the cyclo-CH2CHCHCH2CHCHCHCH adsorption structure on Cu(111) was studied in RPBE//rev-vdW-DF2 (remark: the same calculation in rev-vdW-DF2 missed its lab check), where its adsorption energy ΔE_ads (exothermic negative) equals 1.03 eV and its ΔE_form (ref. CH4(g) and H2(g)) equals 11.52 eV.
Within ωB97M-V//r2SCAN+rVV10, MgCp2 adsorbed on Ge(100)-(2×1), with one H on each dimer atom (undissociated, 0.78 molecules/nm²) (remark: not checked against measurements) is found to have an adsorbate binding energy Eb (more negative = stronger binding) of -0.62 eV.
Within RPBE//rev-vdW-DF2, Al(CH3CH(CH2)CH3)2(N(CH3)2) adsorbed on Al-terminated Al3Ta(110) (remark: the same calculation in rev-vdW-DF2 missed its lab check) is found to have an adsorption energy ΔE_ads (exothermic negative) of -0.19 eV and an E_f (vs. Al(s), CH4(g), NH3(g), H2(g)) of 8.29 eV.
Within rev-vdW-DF2, NH3 adsorbed on Ir(111)-(2×2)-O with 0.25 ML O in fcc hollows (undissociated, 0.98 molecules/nm²) (remark: not checked against measurements) is found to have an adsorbate binding energy Eb (more negative = stronger binding) of -1.57 eV.
Within r2SCAN+rVV10//rev-vdW-DF2, N2 adsorbed on Pt(111) (remark: the same calculation in rev-vdW-DF2 missed its lab check) is found to have an adsorption energy ΔE_ads (exothermic negative) of -0.45 eV and a ΔE_form (ref. NH3(g) and H2(g)) of 1.54 eV.
Within r2SCAN+rVV10//rev-vdW-DF2, MoO2I2 on Si-terminated tetragonal MoSi2(112) (remark: the same calculation in rev-vdW-DF2 missed its lab check; the surface itself rearranges; some starts fell apart, so it may be short-lived) is found to have an adsorption energy ΔE_ads (exothermic negative) of -3.78 eV and an E_f (vs. Mo(s), HI(g), H2O(g), H2(g)) of -4.19 eV.
Within RPBE-D3//r2SCAN+rVV10, trisilylamine adsorbed on bare MgO(100) (coverage 0.71 per nm², intact) (remark: not checked against measurements; at best metastable, as a reacted form is lower in r2SCAN+rVV10) is found to have an adsorbate binding energy Eb (more negative = stronger binding) of -1.36 eV.
Within RPBE-D3//r2SCAN+rVV10, clean beta-phase Ga2O3(010) substrate after NH2 adsorption (undissociated, 0.73 molecules/nm²) (remark: not checked against measurements; the gap nearly closes, so it's sensitive to the cell and method; the surface is metastable, as it has a lower form) is found to have an adsorbate binding energy Eb (more negative = stronger binding) of -2.91 eV.
EtOH adsorbed on bare Ru(0001) (coverage 0.99 per nm², intact) was studied in RPA@PBEsol//r2SCAN+rVV10 (remark: this method missed its lab check), where its adsorbate binding energy Eb (more negative = stronger binding) equals -0.65 eV.
SiMe3(OMe) adsorbed on diamond(100)-(2×1), with one H on each dimer atom (undissociated, 0.99 molecules/nm²) was studied in RPBE-D3//r2SCAN+rVV10 (remark: not checked against measurements), where its adsorbate binding energy Eb (more negative = stronger binding) equals -0.42 eV.
atomic O adsorbed on a free monolayer of WSe2 (adsorbate surface density 0.66 × 10¹⁸ m⁻²) was studied in RPBE-D3//r2SCAN+rVV10 (remark: not checked against measurements), where its adsorbate binding energy Eb (more negative = stronger binding) equals -2.66 eV and its adsorption energy with respect to 1/2 O2(g) equals 0.24 eV.
Within RPBE-D3//r2SCAN+rVV10, HfBr4 on α-cristobalite SiO2(101) with 2.4 trimethylsiloxy and 2.4 OH groups per nm² (undissociated, 0.61 molecules/nm²) (remark: not checked against measurements; distant slab atoms move, so it may depend on the cell's size; one of several forms of this termination) is found to have an adsorbate binding energy Eb (more negative = stronger binding) of -0.49 eV.